DFT results

LDA predicts that Ga2BAl3N6 (P31m, No. 157) ((0001)-plane biaxial strain: -2%) has a computed band gap Eg of 3.65 eV.
r²SCAN+rVV10 predicts that ordered Sn0.125Si0.875 (P3m1, No. 156) (with the lattice vectors of GeSi7) has a computed band gap Eg of 0.00 eV.
HSE06@PBE gives Zn3CdSO3 (Pm, No. 6) ((001)-plane biaxial strain: +1.5%) a computed band gap Eg of 1.51 eV.
PBEsol gives a sheet of MnPS3 (on the lattice of MnPSe3) (remark: doubtful: the gap is so narrow that the bands may be crossed or inverted) a computed band gap Eg of 0.11 eV.